First-principles data

HSE06+SOC run on Ag2HgSiSeS3 (Cm) finished: undoped Seebeck coefficient (900 K) = -508 μV/K
PBEsol run on cubic Gd1 Tl3 (Pm3̄m) finished: plasma energy (carriers by spin, each) = 3.6 eV, states at Fermi level (carriers by spin, each) = 0.34 per eV per atom, electron phonon coupling lambda (carriers by spin, each) = 0.39, transport electron phonon coupling (carriers by spin, each) = 0.42
HSE06+SOC run on orthorhombic Mg1 O4 Sn1 Zn1 (Imma), electrons in the conduction band finished: Seebeck coefficient at 600 K (doping 1e+18 per cm³) = -424 μV/K, Seebeck coefficient at 600 K (doping 1e+19 per cm³) = -232 μV/K, Seebeck coefficient at 600 K (doping 1e+20 per cm³) = -81 μV/K
r2SCAN+SOC run on orthorhombic tellurium(IV) oxide (Pmc2₁), electrons in the conduction band finished: Seebeck coefficient at 300 K (doping 1e+18 per cm³) = -611 μV/K, Seebeck coefficient at 300 K (doping 1e+19 per cm³) = -414 μV/K, Seebeck coefficient at 300 K (doping 1e+20 per cm³) = -226 μV/K, Seebeck coefficient at 300 K (doping 1e+21 per cm³) = -80 μV/K
PBEsol+SOC run on TaN (P-62m) finished: plasma energy = 3.2 eV, root mean square Fermi speed = 0.70 ×10⁶ m/s, states of both spins at Fermi level = 0.09 per eV per atom, electron phonon coupling lambda = 0.12, transport electron phonon coupling = 0.12, phonon energy below which half of the transport coupling lies = 23 meV
r2SCAN run on monoclinic C1 Cl2 N2 Sr2 (C2/m), at 300 K finished: cubic forces at classical thermal displacements percent of harmonic = 17, four phonon percent of heat carrying phonons scattering = 12, tunnelling percent of conductivity = 3
HSE06+SOC run on CuPt-ordered GaAlAs2 (R3m) finished: undoped Seebeck coefficient (a, 900 K) = -529 μV/K, undoped Seebeck coefficient (c, 900 K) = -412 μV/K
r2SCAN and HSE06 run on monoclinic Cu3 F7 Na1 (C2/c) finished: strongest infrared line = 466 cm-1, strongest infrared line's intensity = 428 km/mol, total infrared intensity = 2125 km/mol, highest polar longitudinal frequency = 618 cm-1
r2SCAN+U run on orthorhombic Mg1 Ni1 O4 Si1 (Pnma), at 300 K finished: median speed (heat carriers along the worst direction) = 3.1 km/s, median lifetime (heat carriers along the worst direction) = 14 ps
HSE06 run on orthorhombic Nb2 O11 Te3 (P2₁2₁2) finished: electronic permittivity = 4.22, refractive index = 2.05, birefringence = 0.172, reflectance below the gap = 0.119, electronic polarisability = 30.6 Å³ per formula unit
r2SCAN+SOC run on Ca3P4 (Fdd2), electrons (remark: The undoped crystal's own electrons and holes change the coefficient by 10 μV/K or more up to 10¹⁸ per cm³ at 900 K, and the second set's often at heavier doping and lower temperature too. Those values hang on the gap, and on giving electrons and holes the same relaxation time. r2SCAN usually makes a gap too narrow. HSE06 gives these bands a gap of 1.47 eV) finished: Seebeck coefficient at 600 K (doping 1e+18 per cm³) = -654 μV/K, Seebeck coefficient at 600 K (doping 1e+19 per cm³) = -456 μV/K, Seebeck coefficient at 600 K (doping 1e+20 per cm³) = -261 μV/K, Seebeck coefficient at 600 K (doping 1e+21 per cm³) = -90 μV/K
r2SCAN+U+SOC run on layered lithium cobalt dioxide, electrons in the conduction band finished: Seebeck coefficient at 900 K (doping 1e+18 per cm³) = -880 μV/K, Seebeck coefficient at 900 K (doping 1e+19 per cm³) = -682 μV/K, Seebeck coefficient at 900 K (doping 1e+20 per cm³) = -484 μV/K, Seebeck coefficient at 900 K (doping 1e+21 per cm³) = -289 μV/K